[r2SCAN + harmonic transition-state theory] an O vacancy near the interface of amorphous Al2O3 on amorphous InGaZnO4, 1.6 Å into the amorphous InGaZnO4 from interface 2, total charge +2, reaction: H in the O vacancy + H on a nearby anion → the vacancy + H2 (remark: one path at one site in one model; an end point may not be fully relaxed; the products have a lower arrangement; only H's modes are counted, with one too many at the saddle; no tunnelling; not checked against measurements): KIE (kH/kD) of the reverse reaction at 125 °C = 1.6, KIE (kH/kD) of the reverse reaction at 400 °C = 1.4
[r2SCAN + harmonic transition-state theory] V_O near the interface of Al2O3 with cation-terminated In0.5Ga0.5As(001), 2.0 Å into the amorphous Al2O3 from interface 1, the upper cation-terminated (001) face of In0.5Ga0.5As against Al2O3, total charge +1, reaction: H in the O vacancy → the vacancy + H on a nearby anion (remark: one path at one site in one model; the products have a lower arrangement; only H's modes are counted; no tunnelling; not checked against measurements): KIE (kH/kD) of the reverse reaction at 125 °C = 3.5, KIE (kH/kD) of the reverse reaction at 400 °C = 2.2
[r2SCAN + harmonic transition-state theory] an O vacancy near the interface of amorphous HfO2 on amorphous InGa3Zn2O8, 2.0 Å into the amorphous HfO2 from interface 1, total charge +1, reaction: H in the O vacancy → the vacancy + H on a nearby anion (remark: one path at one site in one model; may include a change elsewhere in the stack; the products have a lower arrangement; only H's modes are counted; no tunnelling; not checked against measurements): KIE (kH/kD) of the reverse reaction at 125 °C = 4.0, KIE (kH/kD) of the reverse reaction at 400 °C = 2.4
[r2SCAN + harmonic transition-state theory] an O vacancy near the interface of orthorhombic Hf0.5Zr0.5O2(100) on amorphous SiO2, 1.8 Å into the amorphous SiO2 from interface 1, total charge 0, reaction: Si-Si + H2 → Si-H + H-Si (remark: one path at one site in one model; the products have a lower arrangement; only H's modes are counted; no tunnelling; not checked against measurements): KIE (kH/kD) of the reverse reaction at 125 °C = 2.9, KIE (kH/kD) of the reverse reaction at 400 °C = 2.0